Computed values

compound  space group  method  average QTAIM charge of Sc [e]  average QTAIM charge of Pd [e]  average QTAIM charge of Si [e]
Sc<sub>5</sub>Pd<sub>9</sub>Si<sub>7</sub>  P-6, no. 174  r²SCAN  1.62  -0.91  0.01